Calculations on the (0001) face of alpha-quartz SiO2 (7.3 Å thick) with PBEsol yield an electron affinity χ of 4.87 eV. As measured, SiO2 (amorphous) has an electron affinity of 0.9 eV (298 K).